Q: What does PBEsol give for Zn₄Se₅O₃ (P-43m) (remark: doubtful: the cell and its end members may not have kept one structure)?
A: The mixing enthalpy with respect to Fm-3m ZnO₂ and Fm-3m ZnSe₂ is 129.3 meV/atom.